DFT results

When iron incorporated on the niobium sublattice (Fe_Nb) in B2 Nb1 in P6/mmm, No. 191 is calculated with RPBE on r2SCAN geometries (remark: not checked against measurements), the Fe impurity formation energy, referenced to bulk Fe and bulk Nb is 2.02 eV.
When one P atom captured by the Ta monovacancy in C1 Ta1 in Fm-3m, No. 225 (relative to the defect-free crystal, P adjacent to 3 C, PH3 as P source and H2 as by-product, pure Ta as reservoir for the removed Ta) is calculated with RPBE on rescaled r2SCAN geometries (remark: not checked against measurements), the solution energy E_sol excluding zero-point energy is 4.54 eV and the E_sol incl. r2SCAN ZPE is 4.37 eV.